{"compound": "1T-HfSe2", "space_group": "#164", "method": "PBE+D3(BJ)", "remark": "without LO-TO splitting", "highest phonon wavenumber at q = 0 (without LO–TO splitting) [cm^-1]": 219}
{"compound": "tetragonal PbSnZr2O6", "space_group": "#123", "method": "optB88-vdW", "remark": "doubtful", "mh* (harmonic average over directions) [m₀]": 0.451}
{"compound": "trigonal Cd2SSe", "space_group": "#156", "system": "+1% uniaxial strain along [0001]", "method": "MACE-MPA-0+D3(BJ) (machine-learned potential)", "remark": "without LO-TO splitting", "highest phonon wavenumber at q = 0 (without LO–TO splitting) [cm^-1]": 253}
{"compound": "rhombohedral Ga2InB3N6", "space_group": "#146", "system": "at 3 GPa", "method": "r²SCANh", "calculated minimum direct band gap [eV]": 2.995}
{"compound": "wurtzite InN", "space_group": "P63mc", "system": "-0.75% uniaxial strain along [1-100]", "method": "DFT (r2SCAN)", "unit cell dimension a [Å]": 3.534, "unit-cell parameter c [Å]": 5.738, "density [g/cm3]": 6.859, "mean nearest-neighbour distance [Å]": 2.160, "min. N–1NN distance [Å]": 2.160, "first-shell N bond distance (max.) [Å]": 2.172, "experimental value": "unstrained InN (P63mc): a = 3.533, c = 5.693 Å (300 K); unstrained InN (wurtzite, P63mc): density 6.88 g/cm³ (300 K)"}
{"compound": "MgInAlO4", "space_group": "R3m", "method": "DFT (PBE)", "me* [m₀]": 0.31}
{"compound": "hexagonal Ir11Ni", "space_group": "#187", "system": "+2.4% uniaxial strain along [1-100], other dimensions held", "method": "SevenNet-l3i5 (machine-learned potential)", "strain energy Es [meV/atom]": 11.42, "uniaxial stress (+ tensile, − compressive) [GPa]": 10.27}
{"compound": "Ba2OBr2", "space_group": "Ibam", "system": "on the lattice of Ba2OI2", "method": "DFT (r2SCAN)", "lowest Γ-point phonon frequency excluding acoustic modes (imaginary reported as negative) [cm^-1]": 24.80}
{"compound": "tetragonal CaHf2Pb2", "space_group": "#129", "method": "MACE-MPA-0 (machine-learned potential)", "second-order elastic constant C44 [GPa]": 25.67}
{"compound": "Sn2SSe3", "space_group": "P-3m1", "system": "-3% biaxial strain in the (0001) plane", "method": "PBE+D3(BJ)", "out-of-plane strain normal to (0001) [%]": 2.829}
{"compound": "rhombohedral TiSiC2", "space_group": "#160", "method": "DFT (PBE)", "lowest Γ-point phonon frequency excluding acoustic modes (imaginary reported as negative) [cm^-1]": 172.0}
{"compound": "hexagonal InCuGa2O4", "space_group": "#187", "method": "DFT (PBEsol)", "remark": "without LO-TO splitting", "highest phonon wavenumber at q = 0 (without LO–TO splitting) [cm^-1]": 714}